At the HSE06 level, a (001)-oriented surface of orthorhombic Y₂AgSe (yttrium silver selenide) (Cmcm, orthorhombic) (slab thickness = 8.3 Å) shows a work function Φ of 3.19 eV.
At the PBEsol level, a (100)-oriented surface of triclinic intermetallic Ta₈Nb₅ (P1̄, triclinic) (slab thickness = 10.5 Å) shows a work function Φ of 4.17 eV.